DFT results

Y2PdSb2 in P-4m2 / r2SCAN+rVV10, for the best-conducting or the mean polarisation (remark: above a zero of ε1 at 0.60 eV that is too damped to count) / energy of the lowest plasmon for the best-conducting or the mean polarisation 14.30 eV
hexagonal silver nickelate in P6_3/mmc / r2SCAN, for the best-conducting or the mean polarisation (remark: above a zero of ε1 at 1.22 eV that is too damped to count) / energy of the lowest plasmon for the best-conducting or the mean polarisation 7.95 eV
Er5Ge3C in P6_3/mcm / r2SCAN, for the best-conducting or the mean polarisation (remark: above a zero of ε1 at 0.77 eV that is too damped to count) / energy of the lowest plasmon for the best-conducting or the mean polarisation 15.70 eV
MoIr2 in Immm / r2SCAN, for the best-conducting or the mean polarisation / energy of the lowest plasmon for the best-conducting or the mean polarisation 13.38 eV
TiSCl in Pmmn / r2SCAN+D4, for the best-conducting or the mean polarisation (remark: above a zero of ε1 at 1.04 eV that is too damped to count) / energy of the lowest plasmon for the best-conducting or the mean polarisation 7.55 eV
Zr3SiC in Cmcm / r2SCAN, for the best-conducting or the mean polarisation (remark: above a zero of ε1 at 1.30 eV that is too damped to count) / energy of the lowest plasmon for the best-conducting or the mean polarisation 17.85 eV
NpRh4Zn3 in P4/mmm / r2SCAN, for the best-conducting or the mean polarisation (remark: above a zero of ε1 at 0.74 eV that is too damped to count) / energy of the lowest plasmon for the best-conducting or the mean polarisation 13.77 eV
Bi12SbO20 in I23 / r2SCAN, for the best-conducting or the mean polarisation / energy of the lowest plasmon for the best-conducting or the mean polarisation 0.65 eV